compound; symmetry; functional; volume per atom [Å³ per atom]
LiCoP2Se6; R3, no. 146; r2SCAN+rVV10; 21.5
Cs8Zr4SbF21; P1, no. 1; r2SCAN meta-GGA; 22.0
YBi3O4S2; Pm, no. 6; r2SCAN meta-GGA; 17.6
1T-hafnium ditelluride; -; r2SCAN+rVV10; 30.9
Mg4Pt3Sb4; I-42m, no. 121; r2SCAN meta-GGA; 22.1
LiZn2InO4; Pc, no. 7; r2SCAN meta-GGA; 12.3
MgZnSi; P6_3mc, no. 186; r2SCAN meta-GGA; 16.9
La2Ni2I; P63/mmc; r2SCAN meta-GGA; 26.2
Cs2AgGaF6; C2/m; r2SCAN+rVV10; 17.5
TiPtAu2; Pmmn, no. 59; r2SCAN meta-GGA; 16.2
ScAlN2; R3m; r2SCAN+rVV10; 12.4
Mg3AuGa5; P-62m, no. 189; r2SCAN meta-GGA; 18.1